clean Si(100)-p(2×2) surface with asymmetric dimers, surface Si atom (bonded to 3 Si, and to Si of the adsorbate; 0.3 Å below the adsorbate-free surface's top heavy atom) beside reacted SiHCl3 (split into Cl2HSi (on Si) and Cl (on Si)), adsorbate coverage of 0.85 per nm² by r2SCAN on r2SCAN+rVV10 geometries (remark: other products may be lower) -> Bader charge of Si (ground state) 0.28 e, Bader charge of Si (with the core hole, counting its charge) -1.47 e
alpha-quartz silica, pair made of a sodium interstitial defect and carbon at the oxygen position, charge state -1 by r2SCAN meta-GGA -> Bader charge of Si (one atom 0.7 Å from the defect's centre) 3.13 e, Bader charge of O (one atom 1.2 Å from the defect's centre) -1.65 e, Bader charge of O (one atom 1.5 Å from the defect's centre) -1.64 e, Bader charge of O (one atom 1.9 Å from the defect's centre) -1.63 e, Bader charge of O (one atom 2.9 Å from the defect's centre) -1.57 e, Bader charge of O (one atom 3.2 Å from the defect's centre) -1.64 e